Simulation summary

DFT (PBEsol) run on Cd2Zn6S5Se3 [P3m1] finished: mean electron mass = 0.12 electron masses
DFT-LDA run on InAl3P3Sb [Pmm2], +3% biaxial strain in the (001) plane (remark: without LO-TO splitting) finished: top optical phonon = 401 cm⁻¹
DD-r2SCANH+SOC run on ZnGa2HfN4 [I-42m] finished: computed band gap = 3.81 eV
optPBE-vdW run on Ag2HgGeS3Te [Cm] finished: energy of formation = -0.22 eV per atom